compound	system	method	remark	Hf 4f7/2 binding energy shift relative to the substrate peak [eV]
hydroxylated monoclinic HfO2(-111), with 2.3 terminal OH and 2.3 bridging OH per nm²	surface Hf atom (bonded to 6 O, and to S of the adsorbate; 1.6 Å below the adsorbate-free surface's top heavy atom) beside reacted COS (turned into CHO2S (with OH from the slab, on Hf)), coverage 0.76 per nm²	HSE06 ΔSCF on r2SCAN+rVV10 geometries	its lab check passed, but had no case like this; other products may be lower; less sure for a transition metal in a compound	0.19